First-principles data

* HfCu4Sn (No. 216): r²SCAN interband ε2 (3 eV) 11, interband ε2 (5 eV) 11
* Nb5Pt (No. 65): r²SCAN interband ε2 (0.5 eV) 154, interband ε2 (0.75 eV) 85, interband ε2 (1 eV) 66, interband ε2 (1.25 eV) 54, interband ε2 (1.5 eV) 46, interband ε2 (2 eV) 32
* Sc5HfN4 (No. 12): r²SCAN interband ε2 (3 eV) 5.0, interband ε2 (5 eV) 5.9
* Sc5Ni2Al4 (No. 55): r²SCAN interband ε2 (0.5 eV) 59, interband ε2 (0.75 eV) 36, interband ε2 (1 eV) 35, interband ε2 (1.25 eV) 29, interband ε2 (1.5 eV) 23, interband ε2 (2 eV) 19
* Zr3Pt (No. 63): r²SCAN interband ε2 (3 eV) 16, interband ε2 (5 eV) 10
* BaPd (No. 62): r²SCAN interband ε2 (3 eV) 11, interband ε2 (5 eV) 3.7
* Sr2CuAl (Amm2): r²SCAN interband ε2 (3 eV) 5.0, interband ε2 (5 eV) 2.8
* CaRh6Ge4 (No. 187): r²SCAN interband ε2 (3 eV) 14, interband ε2 (5 eV) 8.2
* ZrIn5 (P4/mmm): r²SCAN interband ε2 (0.5 eV) 113, interband ε2 (0.75 eV) 81, interband ε2 (1 eV) 68, interband ε2 (1.25 eV) 59, interband ε2 (1.5 eV) 56, interband ε2 (2 eV) 36
* HoTl3 (Pm-3m): r²SCAN interband ε2 (3 eV) 9.8, interband ε2 (5 eV) 5.7
* Sc2PdAl6 (No. 164): r²SCAN interband ε2 (0.5 eV) 61, interband ε2 (0.75 eV) 45, interband ε2 (1 eV) 41, interband ε2 (1.25 eV) 39, interband ε2 (1.5 eV) 29, interband ε2 (2 eV) 22
* YMg5Pt6 (No. 10): r²SCAN interband ε2 (3 eV) 10, interband ε2 (5 eV) 5.5
* iron tetraboride (No. 194): r²SCAN interband ε2 (0.5 eV) 7.4, interband ε2 (0.75 eV) 13, interband ε2 (1 eV) 22, interband ε2 (1.25 eV) 24, interband ε2 (1.5 eV) 18, interband ε2 (2 eV) 18
* CaMg4Ge2 (No. 136): r²SCAN interband ε2 (0.5 eV) 37, interband ε2 (0.75 eV) 21, interband ε2 (1 eV) 19, interband ε2 (1.25 eV) 23, interband ε2 (1.5 eV) 22, interband ε2 (2 eV) 27
* RuSe (No. 129): r²SCAN+rVV10 interband ε2 (0.5 eV) 6.0, interband ε2 (0.75 eV) 6.4, interband ε2 (1 eV) 8.4, interband ε2 (1.25 eV) 8.2, interband ε2 (1.5 eV) 8.5, interband ε2 (2 eV) 18
* Hf4PdAl (No. 97): r²SCAN interband ε2 (3 eV) 13, interband ε2 (5 eV) 6.6